Simulation summary

1. InAlSc₄N₆ (Pm): DFT (PBEsol) (remark: doubtful) hole effective mass (harmonic mean over directions) 0.631 mₑ